First-principles data

HSE06 on r²SCAN geometries run on non-crystalline InGaZnO4, H atom (of a hydroxyl; nearest O at 0.998 and 1.64 Å; its O has Zn at 1.91 Å (which has 3 O), In at 2.11 Å (6 O), Zn at 2.40 Å (5 O)) at interstitial H (charge -1; as a hydroxyl; nearest metals Zn at 2.2 Å, Zn at 2.4 Å, In at 2.8 Å, Ga at 2.9 Å and Zn at 3.1 Å) (remark: such values missed their lab check, which had only other elements; a learned potential made the glass; metals trap two of the electrons, and in HSE06 such forms are almost never as stable as charge +1; includes a lasting rearrangement of the glass) finished: C_Q(²H) = 0.199 MHz, electric-field-gradient (EFG) asymmetry η = 0.09